V$_3$Fe$_7$Ca$_6$O$_{24}$ in I$\bar{4}$3d
functional: r2SCAN+U
V local moment: 0.05 Bohr magnetons

AgBi2IrO6 in R3
functional: DFT-r2SCAN
intensity reflection coefficient at 450 nm: 18 %
intensity reflection coefficient at 550 nm: 18 %
intensity reflection coefficient at 633 nm: 16 %
intensity reflection coefficient at 650 nm: 15 %

CuY$_2$Ge in P2$_1$/m
functional: DFT-r2SCAN
occupation n_4d per Y atom: 2.0
Y 4d-band center vs. E$_F$ (occupied states): -1.94 eV
occupation n_3d per Cu atom: 9.7
Cu 3d-band center vs. E$_F$ (occupied states): -3.34 eV
occupation n_4s per Ge atom: 1.4
Ge 4s-band center vs. E$_F$ (occupied states): -8.70 eV

ordered Cd$_{0.125}$Zn$_{0.875}$Se in F$\bar{4}$3m
functional: DFT-r2SCAN
mean Bader basin volume V$_{Bader}$ of Cd: 20.9 Å^3
mean Bader basin volume V$_{Bader}$ of Zn: 14.9 Å^3
mean Bader basin volume V$_{Bader}$ of Se: 31.3 Å^3